Relaxed structures from a DFT study of an ordered monolayer of the phosphonic acid C11H25O3P (R-PO(OH)2 → RPO3H* + ½ H2, R = undecyl) on bare Pt(111)

They can include metastable forms, forms that only their symmetry keeps from distorting, and reference structures, such as a clean host or a free molecule. Many lattices were held, and may come from another functional. Learned potentials proposed many of the starting structures, and made any amorphous part.

A slab (11 C, 24 H, 3 O, 1 P and 12 Pt atoms), relaxed in rev-vdW-DF2 with the first 6 atoms held:
51
Lattice="-4.1634 2.4037 0 0 -4.8075 0 0 0 42" pbc="T T F"
Pt 0 -3.205 1
Pt -1.388 -0.801 1
Pt -2.776 1.603 1
Pt -2.776 -1.603 3.266
Pt 0 -1.603 3.266
Pt -1.388 0.801 3.266
Pt -0.003 -4.451 5.612
Pt -1.404 -2.049 5.558
Pt -2.759 0.356 5.556
Pt -2.769 -2.196 7.92
Pt -4.154 0.209 7.863
Pt -1.364 0.205 7.938
O -2.604 -2.207 10.054
O -1.499 0.146 10.145
H -0.551 -3.277 10.539
P -2.529 -0.832 10.722
O -3.995 -0.178 10.693
H -1.118 -1.521 12.475
C -2.133 -1.092 12.463
H -3.272 1.882 12.568
H -2.082 -0.103 12.954
C -3.125 -2.014 13.176
H -4.115 -1.522 13.232
H -1.667 -2.886 14.513
C -2.656 -2.391 14.581
H -3.8 0.587 14.723
H -2.489 -1.473 15.177
C -3.625 1.501 15.323
H -0.447 -0.404 15.405
H -2.154 0.608 16.636
C -3.139 1.106 16.718
H -0.118 -3.127 16.862
H -2.964 -2.788 17.318
H -0.928 -1.714 17.542
C -4.106 0.191 17.462
H -2.64 -0.703 18.781
C -3.625 -0.202 18.859
H -0.603 -4.434 19.006
H -3.449 0.713 19.457
C -0.434 -3.516 19.602
H -1.42 -3.015 19.666
H -3.152 -2 20.949
C -4.136 -1.495 21.007
H -1.116 -0.916 21.15
H -3.97 -0.578 21.604
C -0.96 0.005 21.741
H -1.944 0.507 21.78
H -3.704 1.527 23.148
C -0.515 -0.357 23.156
H -1.242 -1.018 23.654
H -0.401 -4.261 23.779

A slab (11 C, 24 H, 3 O, 1 P and 12 Pt atoms), relaxed in rev-vdW-DF2 with the first 6 atoms held:
51
Lattice="-4.1634 2.4037 0 0 -4.8075 0 0 0 42" pbc="T T F"
Pt 0 -3.205 1
Pt -1.388 -0.801 1
Pt -2.776 1.603 1
Pt -2.776 -1.603 3.266
Pt 0 -1.603 3.266
Pt -1.388 0.801 3.266
Pt -0.002 -4.556 5.568
Pt -1.416 -2.15 5.565
Pt -2.753 0.252 5.564
Pt -0.008 -2.45 7.84
Pt -2.762 -2.453 7.909
Pt -1.4 -0.038 7.924
O -2.875 -2.632 10.033
O -1.299 -0.022 10.137
H -2.978 -0.144 10.531
P -4.101 -2.017 10.711
O -3.937 -0.42 10.694
C -4.063 2.307 12.449
H -1.905 -2.424 12.539
H -0.032 -1.191 12.455
H -0.78 0.347 12.947
C -2.764 -2.099 13.154
H -2.7 -0.996 13.208
H -2.719 1.012 14.494
C -2.658 -2.692 14.559
H -0.502 -2.602 14.68
H -3.533 -2.38 15.161
C -1.377 -2.302 15.289
H -1.323 -1.199 15.369
H -1.313 -4.022 16.601
C -1.262 -2.919 16.683
H -3.27 -0.42 16.816
H -2.14 -2.623 17.289
C -4.149 -0.124 17.421
H -4.099 0.979 17.501
H -4.082 -1.841 18.74
C -4.035 -0.737 18.817
H -1.881 -0.639 18.95
H -0.751 -2.844 19.419
C -2.76 -0.334 19.551
H -2.712 0.771 19.61
H -2.681 -2.022 20.91
C -2.637 -0.917 20.959
H -0.485 -0.82 21.071
H -3.509 -0.607 21.565
C -1.355 -0.496 21.672
H -1.307 0.608 21.697
H -1.258 -2.148 23.099
C -1.236 -1.044 23.092
H -0.296 -0.726 23.572
H -2.07 -0.694 23.724

A slab (11 C, 24 H, 3 O, 1 P and 12 Pt atoms), relaxed in rev-vdW-DF2 with the first 6 atoms held:
51
Lattice="-4.1634 2.4037 0 0 -4.8075 0 0 0 42" pbc="T T F"
Pt 0 -3.205 1
Pt -1.388 -0.801 1
Pt -2.776 1.603 1
Pt -2.776 -1.603 3.266
Pt 0 -1.603 3.266
Pt -1.388 0.801 3.266
Pt -1.68 -2.591 5.557
Pt -3.087 -0.158 5.557
Pt -0.3 -0.175 5.611
Pt -0.835 -3.686 7.919
Pt -2.225 -1.283 7.859
Pt -3.614 1.135 7.937
O -0.9 -3.523 10.05
O -3.49 1.061 10.142
H -0.996 -1.207 10.544
O -1.956 -0.932 10.706
P -2.127 0.663 10.722
H -2.247 -2.565 12.462
C -2.106 1.149 12.459
H -4.112 -1.319 12.561
H -2.986 0.698 12.951
C -0.809 -4.046 13.174
H -0.738 -0.341 13.242
H -0.776 -2.335 14.496
C -0.711 -3.438 14.573
H -2.718 -1.109 14.701
H -1.586 -3.747 15.177
C -3.593 -1.412 15.309
H -3.532 -2.515 15.393
H -3.544 0.312 16.616
C -3.485 -0.791 16.701
H -1.329 -0.867 16.833
H -0.197 -3.496 17.307
C -2.205 -1.17 17.439
H -2.146 -2.273 17.52
C -2.097 -0.554 18.832
H -2.153 0.55 18.753
H -4.106 1.769 18.968
H -2.975 -0.855 19.436
H -0.764 -2.047 19.636
C -0.82 -0.943 19.569
H -0.756 -4.051 20.913
C -0.709 -0.349 20.973
H -2.72 -2.847 21.103
H -1.585 -0.656 21.574
H -3.548 0.54 21.742
C -3.595 1.644 21.7
C -3.491 -2.595 23.114
H -3.509 -1.491 23.103
H -2.557 -2.909 23.609
H -0.17 -0.529 23.741

A slab (22 C, 48 H, 6 O, 2 P and 28 Pt atoms), relaxed in rev-vdW-DF2 with the first 14 atoms held:
106
Lattice="-9.7146 -2.4037 0 0 -4.8075 0 0 0 42" pbc="T T F"
Pt -6.939 -5.609 1
Pt -4.163 -5.609 1
Pt -8.327 -3.205 1
Pt -5.551 -3.205 1
Pt -2.776 -3.205 1
Pt 0 -3.205 1
Pt -1.388 -0.801 1
Pt -8.327 -6.41 3.266
Pt -6.939 -4.006 3.266
Pt -4.163 -4.006 3.266
Pt -1.388 -4.006 3.266
Pt -5.551 -1.603 3.266
Pt -2.776 -1.603 3.266
Pt 0 -1.603 3.266
Pt -5.524 -4.823 5.51
Pt -9.701 -2.404 5.542
Pt -6.926 -2.417 5.498
Pt -4.125 -2.392 5.536
Pt -8.335 -4.801 5.56
Pt -2.775 -4.793 5.609
Pt -1.372 -2.425 5.569
Pt -6.875 -5.643 7.774
Pt -8.24 -3.258 7.839
Pt -5.506 -3.234 7.769
Pt -1.338 -0.825 7.814
Pt -9.663 -5.643 7.893
Pt -4.141 -5.634 7.9
Pt -2.728 -3.233 7.926
O -7.94 -3.02 9.92
O -2.657 -2.918 10.046
O -9.57 -5.781 10.066
O -4.429 -5.8 10.073
H -4.766 -4.235 10.685
P -9.03 -2.273 10.702
H -0.343 -1.818 10.67
P -3.823 -2.236 10.778
O -0.511 -0.882 11.008
O -4.948 -3.323 11.082
H -7.535 -5.84 11.991
H -2.646 -0.728 12.113
C -8.305 -6.585 12.268
H -7 -3.49 12.416
C -3.266 -1.603 12.373
H -1.703 -3.077 12.647
H -9.077 -6.049 12.849
H -4.164 -1.228 12.899
C -7.675 -2.918 13.074
C -2.465 -2.563 13.26
H -8.46 -3.61 13.431
H -3.126 -3.35 13.669
H -6.174 -1.598 13.871
H -1.119 -1.029 13.952
C -6.881 -2.361 14.253
H -5.42 -3.95 14.362
C -1.778 -1.799 14.398
H -0.235 -3.276 14.76
H -7.564 -6.624 14.935
C -6.098 -3.403 15.047
H -2.54 -1.244 14.982
C -0.961 -2.679 15.345
H -6.788 -4.16 15.468
H -4.617 -1.989 15.732
H -1.623 -3.415 15.839
H -9.268 -3.534 15.905
C -5.288 -2.756 16.169
H -3.766 -4.287 16.351
C -0.203 -1.876 16.406
H -8.352 -5.738 16.727
H -5.976 -2.2 16.836
C -4.459 -3.725 17.008
H -0.923 -1.289 17.009
C -9.068 -5.15 17.333
H -5.122 -4.483 17.469
H -3.008 -2.245 17.628
H -0.001 -3.49 17.837
H -7.652 -3.604 17.883
C -3.664 -3.005 18.097
H -2.111 -4.493 18.338
C -8.294 -4.355 18.385
H -6.717 -5.808 18.671
H -4.366 -2.436 18.739
C -2.821 -3.929 18.974
H -9.006 -3.775 19.005
C -7.435 -5.237 19.292
H -3.473 -4.689 19.446
H -1.4 -2.413 19.584
H -8.077 -5.996 19.781
H -6.011 -3.711 19.872
C -2.046 -3.177 20.057
H -0.471 -4.633 20.304
C -6.667 -4.459 20.36
H -5.118 -5.937 20.652
H -2.759 -2.613 20.692
C -1.192 -4.086 20.941
H -7.38 -3.876 20.976
C -5.828 -5.354 21.272
H -1.835 -4.859 21.401
H -9.506 -4.948 21.597
H -6.486 -6.1 21.756
H -4.387 -3.83 21.876
C -0.442 -3.322 22.032
C -5.059 -4.573 22.337
H -9.523 -6.394 22.637
H -1.146 -2.818 22.716
H -4.445 -5.237 22.966
H -5.749 -4.027 23.001

A slab (22 C, 48 H, 6 O, 2 P and 28 Pt atoms), relaxed in rev-vdW-DF2 with the first 14 atoms held:
106
Lattice="-9.7146 -2.4037 0 0 -4.8075 0 0 0 42" pbc="T T F"
Pt -6.939 -5.609 1
Pt -4.163 -5.609 1
Pt -8.327 -3.205 1
Pt -5.551 -3.205 1
Pt -2.776 -3.205 1
Pt 0 -3.205 1
Pt -1.388 -0.801 1
Pt -8.327 -6.41 3.266
Pt -6.939 -4.006 3.266
Pt -4.163 -4.006 3.266
Pt -1.388 -4.006 3.266
Pt -5.551 -1.603 3.266
Pt -2.776 -1.603 3.266
Pt 0 -1.603 3.266
Pt -2.788 -4.494 5.532
Pt -4.152 -2.087 5.547
Pt -9.691 -6.886 5.559
Pt -8.323 -4.481 5.587
Pt -5.576 -4.485 5.603
Pt -6.963 -2.072 5.571
Pt -1.385 -2.086 5.58
Pt -1.398 -4.734 7.848
Pt -4.167 -4.713 7.897
Pt -8.32 -2.322 7.913
Pt -5.542 -2.319 7.868
Pt -2.792 -2.325 7.912
Pt -0.046 -2.323 7.892
Pt -6.892 -4.722 7.97
O -8.381 -2.482 10.025
O -9.64 -4.662 10.143
O -3.022 -2.317 10.129
O -7.04 -4.698 10.154
O -3.712 -4.731 10.312
H -3.373 -0.903 10.373
P -8.281 -3.91 10.587
H -0.413 -3.066 10.625
P -2.841 -3.578 11.006
O -1.401 -3.997 11.229
H -4.668 -2.752 12.263
C -8.416 -3.726 12.372
H -9.257 -3.016 12.463
H -9.231 -5.739 12.553
C -3.73 -3.262 12.553
H -4.599 -5.227 12.69
H -7.511 -3.202 12.724
H -3.131 -2.551 13.15
C -8.724 -4.994 13.184
C -4.054 -4.53 13.35
H -7.787 -5.462 13.535
H -3.117 -5.035 13.653
H -0.81 -1.716 13.959
H -5.817 -3.686 14.265
C -9.646 -4.664 14.36
H -0.925 -4.171 14.439
H -5.842 -6.195 14.602
C -4.915 -4.245 14.582
H -9.145 -3.956 15.049
C -0.429 -3.473 15.139
C -5.356 -5.507 15.32
H -4.373 -3.577 15.277
H -9.287 -6.429 15.571
H -4.467 -1.239 15.703
H -2.243 -2.51 15.804
H -7.197 -4.673 16.077
C -1.403 -3.082 16.249
H -2.477 -4.958 16.354
C -6.319 -5.221 16.471
H -7.268 -2.359 16.483
H -0.904 -2.379 16.945
C -1.964 -4.259 17.042
C -6.802 -6.469 17.206
H -5.838 -4.536 17.194
H -1.131 -4.833 17.491
H -5.933 -2.203 17.629
H -3.756 -3.238 17.688
H -8.651 -5.591 17.904
C -2.927 -3.818 18.141
C -7.795 -6.154 18.324
H -4.062 -5.656 18.312
H -8.829 -3.245 18.333
H -2.407 -3.11 18.816
C -3.507 -4.961 18.971
H -7.317 -5.471 19.051
C -8.316 -2.58 19.056
H -7.462 -3.165 19.447
H -2.682 -0.747 19.407
H -5.25 -3.875 19.649
H -0.368 -4.002 19.828
C -4.423 -4.468 20.089
H -0.708 -1.659 20.15
C -9.264 -7.049 20.205
H -5.593 -1.465 20.322
H -3.863 -3.762 20.731
C -0.152 -1.06 20.895
H -8.722 -6.44 20.954
C -5.008 -5.581 20.957
H -9.054 -4.118 21.258
H -4.183 -1.376 21.38
H -1.899 -4.852 21.719
H -6.719 -4.442 21.691
C -5.885 -5.046 22.088
C -1.072 -0.692 22.058
H -1.515 -1.585 22.528
H -6.317 -5.861 22.69
H -5.302 -4.399 22.765
H -0.521 -0.141 22.838

A slab (22 C, 48 H, 6 O, 2 P and 28 Pt atoms), relaxed in rev-vdW-DF2 with the first 14 atoms held:
106
Lattice="-9.7146 -2.4037 0 0 -4.8075 0 0 0 42" pbc="T T F"
Pt -6.939 -5.609 1
Pt -4.163 -5.609 1
Pt -8.327 -3.205 1
Pt -5.551 -3.205 1
Pt -2.776 -3.205 1
Pt 0 -3.205 1
Pt -1.388 -0.801 1
Pt -8.327 -6.41 3.266
Pt -6.939 -4.006 3.266
Pt -4.163 -4.006 3.266
Pt -1.388 -4.006 3.266
Pt -5.551 -1.603 3.266
Pt -2.776 -1.603 3.266
Pt 0 -1.603 3.266
Pt -8.341 -4.797 5.538
Pt -5.553 -4.813 5.535
Pt -6.958 -2.399 5.512
Pt -2.786 -4.792 5.553
Pt -4.16 -2.379 5.563
Pt -1.408 -2.403 5.552
Pt -0.005 -0.01 5.554
Pt -6.98 -5.604 7.812
Pt -5.603 -3.196 7.778
Pt -0.037 -3.19 7.835
Pt -1.405 -0.788 7.85
Pt -4.231 -5.605 7.889
Pt -8.369 -3.189 7.88
Pt -2.794 -3.175 7.859
O -2.946 -3.192 9.925
O -4.256 -5.443 10.013
O -8.01 -3.242 10.025
O -7.176 -5.657 10.35
H -7.551 -4.703 10.344
P -3.133 -4.572 10.596
O -1.767 -0.569 10.577
H -0.941 -4.747 10.769
P -8.159 -6.788 10.919
O -9.557 -6.238 11.055
C -3.517 -4.151 12.314
H -4.369 -3.449 12.263
H -6.508 -3.016 12.269
H -1.864 -2.753 12.301
C -7.448 -2.485 12.5
H -3.854 -5.058 12.846
H -8.146 -3.223 12.935
H -6.504 -5.415 13.002
C -2.305 -3.493 12.992
H -1.522 -4.255 13.153
C -7.179 -6.148 13.48
H -8.121 -5.614 13.706
H -3.347 -1.987 14.151
H -0.838 -1.58 14.188
C -2.614 -2.8 14.318
H -5.654 -2.46 14.519
C -6.54 -1.848 14.774
C -1.343 -2.219 14.941
H -3.094 -3.503 15.028
H -5.431 -4.849 15.198
H -0.637 -3.046 15.158
H -7.24 -2.533 15.29
C -6.117 -5.539 15.727
H -6.999 -4.929 16.007
H -2.266 -0.567 15.991
H -9.473 -2.651 16.06
C -1.577 -1.407 16.213
H -4.577 -1.893 16.701
C -0.287 -0.858 16.82
C -5.432 -6.059 16.989
H -2.097 -2.034 16.964
H -9.321 -4.105 17.056
H -4.217 -4.309 17.369
H -6.128 -1.91 17.542
H -1.173 -3.973 17.837
H -8.379 -6.105 17.946
C -4.94 -4.948 17.914
C -0.509 -4.827 18.078
H -5.788 -4.283 18.175
C -8.927 -6.709 18.696
H -1.054 -0.624 18.829
H -8.267 -2.758 18.938
H -3.438 -1.317 18.927
C -4.29 -5.47 19.194
H -3.122 -3.691 19.581
H -0.076 -2.598 19.709
H -5.008 -1.311 19.731
H -7.274 -4.81 19.852
C -9.151 -5.872 19.956
C -3.804 -4.367 20.132
H -4.663 -3.74 20.444
C -7.854 -5.383 20.6
H -0.009 -4.064 20.693
H -7.23 -6.258 20.864
H -2.23 -0.723 21.044
C -3.085 -4.905 21.369
H -8.699 -3.636 21.594
H -1.943 -3.113 21.739
C -8.089 -4.522 21.84
H -3.759 -5.588 21.921
H -7.141 -4.164 22.273
C -2.578 -3.814 22.31
H -8.625 -5.086 22.621
H -3.435 -3.218 22.672
H -0.931 -4.966 23.159
C -1.794 -4.368 23.499
H -2.424 -5.024 24.12
H -1.411 -3.562 24.143

A slab (11 C, 24 H, 3 O, 1 P and 16 Pt atoms), relaxed in rev-vdW-DF2 with the first 8 atoms held:
55
Lattice="-5.5512 0 0 0 -4.8075 0 0 0 42" pbc="T T F"
Pt -2.776 -3.205 1
Pt 0 -3.205 1
Pt -4.163 -0.801 1
Pt -1.388 -0.801 1
Pt -4.163 -4.006 3.266
Pt -1.388 -4.006 3.266
Pt -2.776 -1.603 3.266
Pt 0 -1.603 3.266
Pt -4.047 -2.489 5.523
Pt -5.441 -0.098 5.541
Pt -2.65 -0.063 5.548
Pt -1.28 -2.477 5.62
Pt -5.179 -3.438 7.841
Pt -3.819 -1.038 7.824
Pt -2.424 -3.443 7.922
Pt -1.007 -1.05 7.924
O -0.876 -0.748 10.037
O -2.592 -3.577 10.109
H -3.034 -2.055 10.649
P -2.059 -0.076 10.75
O -3.265 -1.104 10.907
H -0.488 -2.637 11.784
H -4.99 -4.015 12.115
C -1.541 -4.442 12.416
C -0.34 -3.487 12.476
H -2.428 -3.986 12.894
H -1.337 -0.571 12.964
H -4.631 -1.154 13.392
H -3.578 -2.5 13.797
C -0.14 -2.977 13.906
C -4.524 -2.006 14.089
H -1.074 -2.48 14.24
H -0.011 -3.838 14.59
H -3.329 -4.486 15.076
C -4.411 -1.5 15.529
H -2.294 -1.048 15.485
H -5.356 -0.996 15.811
C -3.241 -0.544 15.761
H -4.32 -2.364 16.216
H -2.039 -3.039 16.727
H -1.021 -4.416 17.149
C -3.139 -0.037 17.2
C -1.959 -3.896 17.423
H -4.082 -4.332 17.473
H -3.056 -0.898 17.891
H -0.688 -1.614 18.368
H -5.264 -3.023 18.786
C -1.84 -3.378 18.857
H -2.763 -2.83 19.132
C -0.628 -2.47 19.067
H -1.779 -4.236 19.554
C -0.491 -1.961 20.501
H -5.174 -1.293 20.613
H -1.388 -1.401 20.812
H -0.364 -2.798 21.207

A slab (11 C, 24 H, 3 O, 1 P and 16 Pt atoms), relaxed in rev-vdW-DF2 with the first 8 atoms held:
55
Lattice="2.7756 4.8075 0 -2.7756 4.8075 0 0 0 42" pbc="T T F"
Pt 0 1.603 1
Pt -1.388 4.006 1
Pt 1.388 4.006 1
Pt 0 6.41 1
Pt 0 3.205 3.266
Pt -1.388 5.609 3.266
Pt 1.388 5.609 3.266
Pt 0 8.012 3.266
Pt 0.006 4.802 5.541
Pt 2.77 4.797 5.537
Pt 1.381 7.193 5.543
Pt -1.374 7.213 5.578
Pt -0.019 1.565 7.816
Pt -1.402 3.97 7.802
Pt 1.377 3.958 7.897
Pt -0.023 6.376 7.91
O 1.454 4.121 10.005
O 0.05 6.315 10.04
H -1.42 3.836 10.411
P 0.435 5.003 10.753
O -0.868 4.158 11.169
H 1.893 6.229 12.088
C 1.164 5.435 12.339
H -0.299 8.522 12.335
H 0.381 5.901 12.962
C 1.87 4.278 13.062
H 1.122 3.575 13.472
H -2.122 5.594 13.754
H -1.278 3.255 14.003
C -2.772 4.801 14.176
C -1.885 3.724 14.801
H 2.171 5.29 14.962
H 0.26 7.725 15.227
H -0.341 5.089 15.46
H 0.572 2.753 15.722
C -0.961 4.275 15.889
C -0.045 3.221 16.513
H -1.57 4.748 16.683
H -0.662 2.405 16.938
H 1.496 4.589 17.175
H -0.4 7.044 17.46
C 0.869 3.782 17.604
C -1.006 7.535 18.246
H 0.251 4.265 18.386
H -1.635 6.736 18.687
H -2.217 4.082 18.888
H 1.413 6.531 19.148
C -0.073 8.09 19.324
C 0.826 7.02 19.948
H 2.103 3.768 20.119
H 0.191 6.227 20.387
H -0.356 3.553 20.599
C -1.005 2.763 21.015
H -0.352 1.975 21.424
H -1.566 3.203 21.855

A slab (11 C, 24 H, 3 O, 1 P and 16 Pt atoms), relaxed in rev-vdW-DF2 with the first 8 atoms held:
55
Lattice="-5.5512 0 0 0 -4.8075 0 0 0 42" pbc="T T F"
Pt -2.776 -3.205 1
Pt 0 -3.205 1
Pt -4.163 -0.801 1
Pt -1.388 -0.801 1
Pt -4.163 -4.006 3.266
Pt -1.388 -4.006 3.266
Pt -2.776 -1.603 3.266
Pt 0 -1.603 3.266
Pt -4.121 -2.464 5.534
Pt -1.326 -2.444 5.545
Pt -2.724 -0.058 5.519
Pt -5.515 -0.037 5.607
Pt -2.621 -3.339 7.802
Pt -3.984 -0.93 7.824
Pt -5.356 -3.342 7.93
Pt -1.23 -0.929 7.886
O -1.499 -1.181 9.962
O -5.314 -3.146 10.141
H -5 -4.717 10.79
P -0.408 -1.894 10.782
O -4.835 -0.83 11.167
H -1.894 -3.248 11.966
C -1.209 -2.446 12.298
H -2.57 -0.77 12.267
H -0.451 -2.914 12.952
C -1.99 -1.338 13.015
H -1.286 -0.633 13.493
H -3.629 -2.628 13.559
H -4.346 -0.248 13.921
C -2.963 -1.896 14.055
C -3.811 -0.807 14.713
H -2.411 -2.463 14.83
H -5.487 -2.079 15.226
H -3.148 -0.074 15.213
H -0.653 -4.497 15.605
C -4.819 -1.35 15.725
C -0.11 -0.259 16.386
H -4.284 -1.923 16.508
H -4.991 -4.335 16.877
H -1.786 -1.522 16.919
H -2.492 -3.937 17.296
C -1.112 -0.793 17.409
C -1.947 -4.506 18.076
H -0.569 -1.365 18.188
H -1.273 -3.777 18.565
H -3.611 -0.973 18.616
H -4.342 -3.398 18.974
C -2.945 -0.234 19.102
C -3.792 -3.952 19.759
H -2.398 -0.792 19.887
H -3.125 -3.213 20.239
H -5.457 -0.434 20.336
C -4.778 -4.5 20.79
H -5.398 -3.7 21.226
H -4.248 -0.193 21.617
